1. trigonal Al1 In1 La2 Pd4 in P-3m1: DFT (r2SCAN) Im ε_inter at ħω = 0.5 eV 75, Im ε_inter at ħω = 0.75 eV 39, Im ε_inter at ħω = 1 eV 21, Im ε_inter at ħω = 1.25 eV 13, Im ε_inter at ħω = 1.5 eV 11, Im ε_inter at ħω = 2 eV 8.1
2. orthorhombic Ag1 Y3 in Pnma: DFT (r2SCAN) mean imaginary part of the interband dielectric function from 800 to 2500 nm 33
3. tetragonal Co3 In2 Zn1 in P4/mmm: DFT (r2SCAN) R(450 nm) 46 %, R(550 nm) 51 %, R(633 nm) 51 %, R(650 nm) 51 %
4. hexagonal At2 Pb1 in P6_3mc: r2SCAN+rVV10 shortest Pb–At distance 3.31 Å
5. tetragonal Cu1 F6 V1 in I4/mmm: DFT (r2SCAN) total magnetic moment per atom 0.00 μB per atom
6. triclinic Ag2 Cl8 Ir1 Rb1 in P-1: r2SCAN+rVV10 total magnetic moment per atom 0.17 μB per atom
7. orthorhombic Ni1 P2 V1 in Pnma: DFT (r2SCAN) E_f -0.70 eV atom⁻¹
8. monoclinic F1 Ho1 O3 Se1 in P2_1/c: DFT (r2SCAN) single-crystal elastic constant C11 226 GPa, single-crystal elastic constant C12 36.0 GPa, single-crystal elastic constant C13 32.7 GPa, single-crystal elastic constant C22 129 GPa, single-crystal elastic constant C23 34.6 GPa, single-crystal elastic constant C33 141 GPa
9. orthorhombic Al6 Cu1 Ga2 in Immm: DFT (r2SCAN) ε′(633 nm) 27, ε″(633 nm) 35
10. monoclinic Br3 I2 Rb6 in C2/m: r2SCAN+rVV10 zz component of the I electric-field-gradient tensor in its principal axis system 1.32 ×10²¹ V/m², asymmetry parameter η of the I EFG tensor 0.03, absolute value of the nuclear quadrupole coupling constant of iodine 22.0 MHz, frequency of the uppermost I NQR line 6.59 MHz
11. La3Ir2In4 in P-6: DFT (r2SCAN) n(La 5d) per atom summed over filled states 2.2, occupied La 5d band centre relative to EF -2.29 eV, n(La 4f) per atom summed over filled states 0.2, occupied La 4f band centre relative to EF -1.63 eV, n(Ir 5d) per atom summed over filled states 8.1, occupied Ir 5d band centre relative to EF -2.25 eV
12. Cu2Au3Al2 in Immm: DFT (r2SCAN) absolute value of the nuclear quadrupole coupling constant of aluminum 4.63 MHz, frequency of the uppermost Al NQR line 1.34 MHz
13. hexagonal Ge3 La1 Pt6 Si1 in P-6m2: DFT (r2SCAN) Im ε_inter at ħω = 0.5 eV 49, Im ε_inter at ħω = 0.75 eV 47, Im ε_inter at ħω = 1 eV 42, Im ε_inter at ħω = 1.25 eV 26, Im ε_inter at ħω = 1.5 eV 21, Im ε_inter at ħω = 2 eV 17
14. LaY6Sc in P4/mmm: DFT (r2SCAN) largest spin magnetic moment in an atom-centered sphere 0.81 μ_B
15. triclinic C11H11Cl4N3OPd in P-1: hybrid DFT (HSE06) calculated VBM–CBM gap 2.82 eV
16. trigonal Ag1 Cl6 Li1 Te1 in P-31c: r2SCAN+rVV10 average net Bader charge per Li atom 0.91 e, average net Bader charge per Ag atom 0.68 e, average net Bader charge per Te atom 1.82 e, average net Bader charge per Cl atom -0.57 e